Simulation summary

## glassy Ga2O3, Ga atom (bonded to 5 O at 1.88 to 1.97 Å), defect-free, quenched sample 2
LAK on r²SCAN geometries results
remark: such values missed their lab check; a learned potential made the glass
⁷¹Ga quadrupole coupling constant (C_Q): 20.9 MHz

## a-InGaZnO (In:Ga:Zn = 1:3:2), Ga atom (bonded to 4 O; 3.73 Å from the defect) at interstitial H (charge +1; as a hydroxyl; nearest metals Zn at 2.4 Å, In at 2.4 Å, Zn at 2.5 Å, Zn at 2.7 Å and Zn at 2.7 Å)
HSE06 on r²SCAN geometries results
remark: such values missed their lab check; a learned potential made the glass
⁷¹Ga quadrupole coupling constant (C_Q): 12.9 MHz

## amorphous In-Ga-Zn oxide (In:Ga:Zn = 1:1:4), Ga atom (bonded to 4 O; 3.37 Å from the defect) at interstitial H (charge -1; as a hydroxyl; nearest metals Zn at 2.2 Å, Zn at 2.4 Å, Zn at 2.4 Å, Ga at 2.6 Å and In at 2.9 Å)
HSE06 on r²SCAN geometries results
remark: such values missed their lab check; a learned potential made the glass; it may ionize in a larger cell; metals trap two of the electrons, and in HSE06 such forms are almost never as stable as charge +1
⁷¹Ga quadrupole coupling constant (C_Q): 16.0 MHz

## a-InGaZnO (In:Ga:Zn = 1:1:2), Ga atom (bonded to 4 O; 2.42 Å from the defect) at interstitial H (charge -1; as H on metal; nearest metals Ga at 1.6 Å, Ga at 2.4 Å, In at 2.4 Å, Zn at 2.5 Å and Zn at 3.2 Å)
LAK on r²SCAN geometries results
remark: such values missed their lab check; a learned potential made the glass; usually not the lowest form at this charge
⁷¹Ga quadrupole coupling constant (C_Q): -15.0 MHz